Within hybrid DFT (HSE06), rhombohedral Bi<sub>2</sub>SnTe<sub>4</sub> (bismuth tin telluride) (space group R-3m) is found to have a calculated energy gap of 0.6 eV.
MgRhAl2 (space group P42/mnm) was studied in DFT-PBE, where its volume per atom equals 18 Å³/atom.
Within DFT (r2SCAN), orthorhombic ZrSnO<sub>4</sub> (zirconium tin oxide) (space group Cmmm) is found to have a mass per unit volume of 6.06 g/cm³ and an energy of cohesion of 6.15 eV atom⁻¹.
Within DFT (r2SCAN), orthorhombic Sr<sub>4</sub>AlGe<sub>3</sub> (strontium aluminum germanide) (space group Pmm2) is found to have an electron-phonon resistivity at 300 K of 51 uOhm cm.
Within DFT (r2SCAN), trigonal RuOsBeO (ruthenium osmium beryllium oxide) (space group P3m1) is found to have a mass per unit volume of 12.59 g/cm³, an E<sub>hull</sub> (compound itself excluded from the hull) of 96 meV per atom, an energy of cohesion of 6.66 eV atom⁻¹ and a N(E<sub>F</sub>) of 0.39 per eV per atom.
orthorhombic Na<sub>3</sub>AgS<sub>2</sub> (sodium silver sulfide) (space group Ibam) was studied in r2SCAN+rVV10, where its mass per unit volume equals 2.94 g/cm³, its E<sub>hull</sub> (compound itself excluded from the hull) equals -6 meV per atom and its energy of cohesion equals 3.13 eV atom⁻¹.
SmInSe2 (space group R-3m) was studied in r2SCAN+rVV10 (remark: 4f levels left out), where its calculated direct band gap equals 1.70 eV.
Within DFT (r2SCAN), triclinic Al<sub>2</sub>BP<sub>3</sub>O<sub>12</sub> (space group P1) is found to have a volume per atom of 13 Å³/atom.